First-principles data

- HfO2 [Pca2_1], polar o-phase (b < c < a setting), (110)[001] shear, remaining stresses relaxed: r2SCAN normal strain ε_n across the shear plane at γ = 1.4% 0.0 %, normal strain ε_n across the shear plane at γ = 3.5% 0.0 %, normal strain ε_n across the shear plane at γ = 5.2% 0.0 %, normal strain ε_n across the shear plane at γ = 6.1% 0.1 %, normal strain ε_n across the shear plane at γ = 7% 0.1 %, normal strain ε_n across the shear plane at γ = 8.8% 0.2 %
- NbSi2 [P6_222], C40-type, sheared along [0001] on the (11-20) plane, remaining stresses relaxed to zero: r2SCAN (remark: past the first instability in r2SCAN) normal strain ε_n across the shear plane at γ = 21% 1.6 %, normal strain ε_n across the shear plane at γ = 21.9% 1.6 %, normal strain ε_n across the shear plane at γ = 22.8% 0.2 %, normal strain ε_n across the shear plane at γ = 24.5% -0.4 %
- BAs [F-43m], biaxial tension, ε_xx = ε_yy, σ_zz = 0, z ⊥ (100): r2SCAN ε_⊥ at biaxial strain ε_∥ = 12% -6.0 %, ε_⊥ at biaxial strain ε_∥ = 14% -7.4 %, ε_⊥ at biaxial strain ε_∥ = 16% -8.8 %, ε_⊥ at biaxial strain ε_∥ = 18% -10.4 %, ε_⊥ at biaxial strain ε_∥ = 20% -12.1 %, ε_⊥ at biaxial strain ε_∥ = 22% -14.2 %
- HfN [Fm-3m], under (111)[11-2] shear, all other stress components relaxed: r2SCAN (remark: past the first instability in r2SCAN) normal strain ε_n across the shear plane at γ = 28% 6.8 %, normal strain ε_n across the shear plane at γ = 31.5% 8.4 %, normal strain ε_n across the shear plane at γ = 35% 10.3 %, normal strain ε_n across the shear plane at γ = 38.5% 12.4 %, normal strain ε_n across the shear plane at γ = 42% 14.6 %, normal strain ε_n across the shear plane at γ = 45.5% 17.0 %
- ScN [Fm-3m], under (111)[11-2] shear, all other stress components relaxed: r2SCAN (remark: past the first instability in r2SCAN) normal strain ε_n across the shear plane at γ = 10.5% 0.9 %, normal strain ε_n across the shear plane at γ = 14% 1.7 %, normal strain ε_n across the shear plane at γ = 17.5% 2.5 %, normal strain ε_n across the shear plane at γ = 21% 3.5 %, normal strain ε_n across the shear plane at γ = 24.5% 4.6 %, normal strain ε_n across the shear plane at γ = 28% 5.8 %
- Ru [Fm-3m], under (111)[-1-12] shear, all other stress components relaxed: r2SCAN (remark: past the first instability in r2SCAN) normal strain ε_n across the shear plane at γ = 10.5% 0.5 %, normal strain ε_n across the shear plane at γ = 14% 1.0 %, normal strain ε_n across the shear plane at γ = 17.5% 1.6 %, normal strain ε_n across the shear plane at γ = 21% 2.4 %, normal strain ε_n across the shear plane at γ = 24.5% 3.4 %, normal strain ε_n across the shear plane at γ = 26.2% 3.9 %